We ran HSE06 + SOC on p-type conduction in Rh2O3(III)-type In$_2$O$_3$ (remark: The holes are so heavy that they may hop rather than move in bands, which the calculation assumes) and found that its Seebeck coefficient at 600 K (doping 1e+18 per cm³) is 881 μV/K, its Seebeck coefficient at 600 K (doping 1e+19 per cm³) is 683 μV/K, its Seebeck coefficient at 600 K (doping 1e+20 per cm³) is 484 μV/K and its Seebeck coefficient at 600 K (doping 1e+21 per cm³) is 286 μV/K.
We ran r2SCAN + SOC on p-type conduction in ZnBaAs$_2$O$_7$ (No. 14) (remark: The holes are so heavy that they may hop rather than move in bands, which the calculation assumes) and found that its Seebeck coefficient at 600 K (doping 1e+18 per cm³) is 791 μV/K, its Seebeck coefficient at 600 K (doping 1e+19 per cm³) is 592 μV/K, its Seebeck coefficient at 600 K (doping 1e+20 per cm³) is 394 μV/K and its Seebeck coefficient at 600 K (doping 1e+21 per cm³) is 196 μV/K.
We ran r2SCAN + SOC on electrons in RhAs2 (P21/c) (remark: The undoped crystal's own electrons and holes change the coefficient by 10 μV/K or more up to 10¹⁹ per cm³ at 600 K and up to 10²⁰ at 900 K, and the second set's often at heavier doping and lower temperature too. Those values, of which some even have their sign reversed, hang on the gap, and on giving electrons and holes the same relaxation time. r2SCAN usually makes a gap too narrow. HSE06 gives these bands a gap of 0.68 eV) and found that its Seebeck coefficient at 600 K (doping 1e+18 per cm³) is -58 μV/K, its Seebeck coefficient at 600 K (doping 1e+19 per cm³) is -442 μV/K, its Seebeck coefficient at 600 K (doping 1e+20 per cm³) is -319 μV/K and its Seebeck coefficient at 600 K (doping 1e+21 per cm³) is -162 μV/K.
We ran r2SCAN + SOC on p-type conduction in TiCu$_2$Ag$_2$S$_4$ (No. 121) and found that its Seebeck coefficient at 600 K (doping 1e+18 per cm³) is 716 μV/K, its Seebeck coefficient at 600 K (doping 1e+19 per cm³) is 518 μV/K, its Seebeck coefficient at 600 K (doping 1e+20 per cm³) is 322 μV/K and its Seebeck coefficient at 600 K (doping 1e+21 per cm³) is 149 μV/K.
We ran r2SCAN + SOC on p-type conduction in BeGeAsP (No. 9) (remark: The undoped crystal's own electrons and holes change the coefficient by 10 μV/K or more up to 10¹⁸ per cm³ at 900 K, and the second set's often at heavier doping and lower temperature too. Those values hang on the gap, and on giving electrons and holes the same relaxation time. r2SCAN usually makes a gap too narrow. HSE06 gives these bands a gap of 1.33 eV) and found that its Seebeck coefficient at 600 K (doping 1e+18 per cm³) is 548 μV/K, its Seebeck coefficient at 600 K (doping 1e+19 per cm³) is 355 μV/K, its Seebeck coefficient at 600 K (doping 1e+20 per cm³) is 188 μV/K and its Seebeck coefficient at 600 K (doping 1e+21 per cm³) is 72 μV/K.
We ran r2SCAN + SOC on CB electrons in SrSi$_6$N$_8$ (No. 44) and found that its Seebeck coefficient at 600 K (doping 1e+18 per cm³) is -644 μV/K, its Seebeck coefficient at 600 K (doping 1e+19 per cm³) is -446 μV/K, its Seebeck coefficient at 600 K (doping 1e+20 per cm³) is -250 μV/K and its Seebeck coefficient at 600 K (doping 1e+21 per cm³) is -80 μV/K.
We ran r2SCAN + SOC on CB electrons in MoO$_3$ (No. 7) and found that its Seebeck coefficient at 600 K (doping 1e+18 per cm³) is -736 μV/K, its Seebeck coefficient at 600 K (doping 1e+19 per cm³) is -538 μV/K, its Seebeck coefficient at 600 K (doping 1e+20 per cm³) is -342 μV/K and its Seebeck coefficient at 600 K (doping 1e+21 per cm³) is -160 μV/K.
We ran HSE06 + SOC on electrons in Cs2HfF6 (P-3m1) and found that its Seebeck coefficient at 600 K (doping 1e+18 per cm³) is -506 μV/K, its Seebeck coefficient at 600 K (doping 1e+19 per cm³) is -310 μV/K, its Seebeck coefficient at 600 K (doping 1e+20 per cm³) is -134 μV/K and its Seebeck coefficient at 600 K (doping 1e+21 per cm³) is -54 μV/K.
We ran HSE06 + SOC on p-type conduction in Li$_6$TeO$_6$ (No. 148) and found that its Seebeck coefficient at 600 K (doping 1e+18 per cm³) is 854 μV/K, its Seebeck coefficient at 600 K (doping 1e+19 per cm³) is 656 μV/K, its Seebeck coefficient at 600 K (doping 1e+20 per cm³) is 457 μV/K and its Seebeck coefficient at 600 K (doping 1e+21 per cm³) is 256 μV/K.
When p-type conduction in Na$_2$Ba$_2$B$_{10}$O$_{19}$H$_2$ (No. 5) is calculated with r2SCAN + SOC (remark: The holes are so heavy that they may hop rather than move in bands, which the calculation assumes), the Seebeck coefficient at 600 K (doping 1e+18 per cm³) is 752 μV/K, the Seebeck coefficient at 600 K (doping 1e+19 per cm³) is 554 μV/K, the Seebeck coefficient at 600 K (doping 1e+20 per cm³) is 354 μV/K and the Seebeck coefficient at 600 K (doping 1e+21 per cm³) is 144 μV/K.
We ran HSE06 + SOC on p-type conduction in SnAg$_2$BaTeS$_3$ (No. 1) and found that its Seebeck coefficient at 600 K (doping 1e+18 per cm³) is 489 μV/K, its Seebeck coefficient at 600 K (doping 1e+19 per cm³) is 294 μV/K and its Seebeck coefficient at 600 K (doping 1e+20 per cm³) is 123 μV/K.
We ran r2SCAN + SOC on CB electrons in 4H-Ge (remark: The undoped crystal's own electrons and holes change the coefficient by 10 μV/K or more up to 10¹⁹ per cm³ at 600 K and up to 10¹⁹ at 900 K, and the second set's often at heavier doping and lower temperature too. Those values hang on the gap, and on giving electrons and holes the same relaxation time. r2SCAN usually makes a gap too narrow. HSE06 gives these bands a gap of 0.53 eV) and found that its Seebeck coefficient at 600 K (doping 1e+18 per cm³) is -228 μV/K, its Seebeck coefficient at 600 K (doping 1e+19 per cm³) is -252 μV/K, its Seebeck coefficient at 600 K (doping 1e+20 per cm³) is -170 μV/K and its Seebeck coefficient at 600 K (doping 1e+21 per cm³) is -73 μV/K.
When p-type conduction in NaCl-type CsF is calculated with HSE06 + SOC, the Seebeck coefficient at 600 K (doping 1e+18 per cm³) is 838 μV/K, the Seebeck coefficient at 600 K (doping 1e+19 per cm³) is 640 μV/K, the Seebeck coefficient at 600 K (doping 1e+20 per cm³) is 442 μV/K and the Seebeck coefficient at 600 K (doping 1e+21 per cm³) is 249 μV/K.
When holes in ThGeO4 (I41/amd) is calculated with HSE06 + SOC, the Seebeck coefficient at 600 K (doping 1e+18 per cm³) is 786 μV/K, the Seebeck coefficient at 600 K (doping 1e+19 per cm³) is 588 μV/K, the Seebeck coefficient at 600 K (doping 1e+20 per cm³) is 390 μV/K and the Seebeck coefficient at 600 K (doping 1e+21 per cm³) is 194 μV/K.
When p-type conduction in MoP$_2$ (No. 36) is calculated with r2SCAN + SOC (remark: The undoped crystal's own electrons and holes change the coefficient by 10 μV/K or more up to 10²¹ per cm³ at 300 K, up to 10²¹ at 600 K and up to 10²¹ at 900 K, and the second set's often at heavier doping and lower temperature too. Those values, of which some even have their sign reversed, hang on the overlap, and on giving electrons and holes the same relaxation time. r2SCAN can close a real gap. HSE06 gives these bands no gap), the Seebeck coefficient at 600 K (doping 1e+18 per cm³) is 0 μV/K, the Seebeck coefficient at 600 K (doping 1e+19 per cm³) is 0 μV/K, the Seebeck coefficient at 600 K (doping 1e+20 per cm³) is 0 μV/K and the Seebeck coefficient at 600 K (doping 1e+21 per cm³) is 1 μV/K.
We ran HSE06 + SOC on CB electrons in TaAg$_3$Te$_4$ (No. 215) and found that its Seebeck coefficient at 600 K (doping 1e+18 per cm³) is -697 μV/K, its Seebeck coefficient at 600 K (doping 1e+19 per cm³) is -499 μV/K, its Seebeck coefficient at 600 K (doping 1e+20 per cm³) is -301 μV/K and its Seebeck coefficient at 600 K (doping 1e+21 per cm³) is -108 μV/K.
When p-type conduction in Bi$_3$Sr$_5$F (No. 140) is calculated with r2SCAN + SOC (remark: The undoped crystal's own electrons and holes change the coefficient by 10 μV/K or more up to 10¹⁸ per cm³ at 300 K, up to 10¹⁹ at 600 K and up to 10¹⁹ at 900 K, and the second set's often at heavier doping and lower temperature too. Those values hang on the gap, and on giving electrons and holes the same relaxation time. r2SCAN usually makes a gap too narrow. HSE06 gives these bands a gap of 0.01 eV), the Seebeck coefficient at 600 K (doping 1e+18 per cm³) is 56 μV/K, the Seebeck coefficient at 600 K (doping 1e+19 per cm³) is 187 μV/K and the Seebeck coefficient at 600 K (doping 1e+20 per cm³) is 97 μV/K.
We ran r2SCAN + SOC on p-type conduction in pyrite-type PdN$_2$ (remark: The undoped crystal's own electrons and holes change the coefficient by 10 μV/K or more up to 10²⁰ per cm³ at 300 K, up to 10²¹ at 600 K and up to 10²¹ at 900 K, and the second set's often at heavier doping and lower temperature too. Those values hang on the gap, and on giving electrons and holes the same relaxation time. r2SCAN usually makes a gap too narrow. HSE06 gives these bands a gap of 0.16 eV) and found that its Seebeck coefficient at 600 K (doping 1e+18 per cm³) is 9 μV/K, its Seebeck coefficient at 600 K (doping 1e+19 per cm³) is 12 μV/K, its Seebeck coefficient at 600 K (doping 1e+20 per cm³) is 40 μV/K and its Seebeck coefficient at 600 K (doping 1e+21 per cm³) is 118 μV/K.
We ran r2SCAN + SOC on p-type conduction in GaAgTe$_2$ (No. 115) (remark: The undoped crystal's own electrons and holes change the coefficient by 10 μV/K or more up to 10¹⁹ per cm³ at 300 K, up to 10¹⁹ at 600 K and up to 10²⁰ at 900 K, and the second set's often at heavier doping and lower temperature too. Those values, of which some even have their sign reversed, hang on the gap, and on giving electrons and holes the same relaxation time. r2SCAN usually makes a gap too narrow. HSE06 gives these bands a gap of 0.31 eV) and found that its Seebeck coefficient at 600 K (doping 1e+18 per cm³) is -89 μV/K, its Seebeck coefficient at 600 K (doping 1e+19 per cm³) is 27 μV/K, its Seebeck coefficient at 600 K (doping 1e+20 per cm³) is 172 μV/K and its Seebeck coefficient at 600 K (doping 1e+21 per cm³) is 83 μV/K.
When CB electrons in Bi$_4$Mg$_5$Ca (No. 164) is calculated with HSE06 + SOC, the Seebeck coefficient at 600 K (doping 1e+18 per cm³) is -76 μV/K, the Seebeck coefficient at 600 K (doping 1e+19 per cm³) is -91 μV/K, the Seebeck coefficient at 600 K (doping 1e+20 per cm³) is -141 μV/K and the Seebeck coefficient at 600 K (doping 1e+21 per cm³) is -33 μV/K.
We ran HSE06 + SOC on p-type conduction in CuYOS (No. 129) and found that its Seebeck coefficient at 600 K (doping 1e+18 per cm³) is 697 μV/K, its Seebeck coefficient at 600 K (doping 1e+19 per cm³) is 498 μV/K, its Seebeck coefficient at 600 K (doping 1e+20 per cm³) is 303 μV/K and its Seebeck coefficient at 600 K (doping 1e+21 per cm³) is 127 μV/K.
We ran HSE06 + SOC on p-type conduction in Sn$_2$Ru$_3$Ta$_2$ (No. 160) and found that its Seebeck coefficient at 600 K (doping 1e+18 per cm³) is 626 μV/K, its Seebeck coefficient at 600 K (doping 1e+19 per cm³) is 431 μV/K, its Seebeck coefficient at 600 K (doping 1e+20 per cm³) is 250 μV/K and its Seebeck coefficient at 600 K (doping 1e+21 per cm³) is 88 μV/K.
We ran r2SCAN + SOC on CB electrons in In$_2$Te$_3$ (No. 109) and found that its Seebeck coefficient at 600 K (doping 1e+18 per cm³) is -610 μV/K, its Seebeck coefficient at 600 K (doping 1e+19 per cm³) is -413 μV/K, its Seebeck coefficient at 600 K (doping 1e+20 per cm³) is -224 μV/K and its Seebeck coefficient at 600 K (doping 1e+21 per cm³) is -72 μV/K.
When electrons in LiScP2O7 (P21) is calculated with r2SCAN + SOC (remark: The electrons are so heavy that they may hop rather than move in bands, which the calculation assumes), the Seebeck coefficient at 600 K (doping 1e+18 per cm³) is -761 μV/K, the Seebeck coefficient at 600 K (doping 1e+19 per cm³) is -562 μV/K, the Seebeck coefficient at 600 K (doping 1e+20 per cm³) is -365 μV/K and the Seebeck coefficient at 600 K (doping 1e+21 per cm³) is -171 μV/K.
We ran r2SCAN + SOC on p-type conduction in AuAg$_5$F$_6$ (No. 12) (remark: The undoped crystal's own electrons and holes change the coefficient by 10 μV/K or more up to 10¹⁸ per cm³ at 600 K and up to 10²⁰ at 900 K, and the second set's often at heavier doping and lower temperature too. Those values, of which some even have their sign reversed, hang on the gap, and on giving electrons and holes the same relaxation time. r2SCAN usually makes a gap too narrow. HSE06 gives these bands a gap of 1.76 eV) and found that its Seebeck coefficient at 600 K (doping 1e+18 per cm³) is 452 μV/K, its Seebeck coefficient at 600 K (doping 1e+19 per cm³) is 564 μV/K, its Seebeck coefficient at 600 K (doping 1e+20 per cm³) is 371 μV/K and its Seebeck coefficient at 600 K (doping 1e+21 per cm³) is 184 μV/K.
We ran HSE06 + SOC on p-type conduction in ordered Cu$_2$Cd$_{0.5}$Zn$_{0.5}$SnS$_4$ (No. 111) and found that its Seebeck coefficient at 600 K (doping 1e+18 per cm³) is 680 μV/K, its Seebeck coefficient at 600 K (doping 1e+19 per cm³) is 481 μV/K, its Seebeck coefficient at 600 K (doping 1e+20 per cm³) is 285 μV/K and its Seebeck coefficient at 600 K (doping 1e+21 per cm³) is 109 μV/K.
We ran HSE06 + SOC on CB electrons in ordered Sn$_{0.25}$Ge$_{0.75}$O$_2$ (No. 71) and found that its Seebeck coefficient at 600 K (doping 1e+18 per cm³) is -409 μV/K, its Seebeck coefficient at 600 K (doping 1e+19 per cm³) is -218 μV/K and its Seebeck coefficient at 600 K (doping 1e+20 per cm³) is -73 μV/K.
We ran r2SCAN + SOC on CB electrons in GeIrTe (No. 14) (remark: The undoped crystal's own electrons and holes change the coefficient by 10 μV/K or more up to 10¹⁸ per cm³ at 900 K, and the second set's often at heavier doping and lower temperature too. Those values hang on the gap, and on giving electrons and holes the same relaxation time. r2SCAN usually makes a gap too narrow. HSE06 gives these bands a gap of 1.32 eV) and found that its Seebeck coefficient at 600 K (doping 1e+18 per cm³) is -651 μV/K, its Seebeck coefficient at 600 K (doping 1e+19 per cm³) is -456 μV/K, its Seebeck coefficient at 600 K (doping 1e+20 per cm³) is -285 μV/K and its Seebeck coefficient at 600 K (doping 1e+21 per cm³) is -145 μV/K.
When CB electrons in SrO$_2$ (No. 15) is calculated with r2SCAN + SOC, the Seebeck coefficient at 600 K (doping 1e+18 per cm³) is -744 μV/K, the Seebeck coefficient at 600 K (doping 1e+19 per cm³) is -547 μV/K, the Seebeck coefficient at 600 K (doping 1e+20 per cm³) is -356 μV/K and the Seebeck coefficient at 600 K (doping 1e+21 per cm³) is -192 μV/K.
When CB electrons in ordered Sb$_2$Se$_{1.5}$S$_{1.5}$ (No. 26) is calculated with r2SCAN + SOC (remark: The undoped crystal's own electrons and holes change the coefficient by 10 μV/K or more up to 10¹⁸ per cm³ at 900 K, and the second set's often at heavier doping and lower temperature too. Those values hang on the gap, and on giving electrons and holes the same relaxation time. r2SCAN usually makes a gap too narrow. HSE06 gives these bands a gap of 1.40 eV), the Seebeck coefficient at 600 K (doping 1e+18 per cm³) is -587 μV/K, the Seebeck coefficient at 600 K (doping 1e+19 per cm³) is -389 μV/K, the Seebeck coefficient at 600 K (doping 1e+20 per cm³) is -194 μV/K and the Seebeck coefficient at 600 K (doping 1e+21 per cm³) is -32 μV/K.
When p-type conduction in NbS$_3$-I (No. 2) is calculated with r2SCAN + SOC (remark: The undoped crystal's own electrons and holes change the coefficient by 10 μV/K or more up to 10¹⁹ per cm³ at 600 K and up to 10²⁰ at 900 K, and the second set's often at heavier doping and lower temperature too. Those values, of which some even have their sign reversed, hang on the gap, and on giving electrons and holes the same relaxation time. r2SCAN usually makes a gap too narrow. HSE06 gives these bands a gap of 1.09 eV), the Seebeck coefficient at 600 K (doping 1e+18 per cm³) is -234 μV/K, the Seebeck coefficient at 600 K (doping 1e+19 per cm³) is 254 μV/K, the Seebeck coefficient at 600 K (doping 1e+20 per cm³) is 346 μV/K and the Seebeck coefficient at 600 K (doping 1e+21 per cm³) is 154 μV/K.
When CB electrons in BaO$_2$ (No. 15) is calculated with r2SCAN + SOC, the Seebeck coefficient at 600 K (doping 1e+18 per cm³) is -631 μV/K, the Seebeck coefficient at 600 K (doping 1e+19 per cm³) is -434 μV/K, the Seebeck coefficient at 600 K (doping 1e+20 per cm³) is -242 μV/K and the Seebeck coefficient at 600 K (doping 1e+21 per cm³) is -97 μV/K.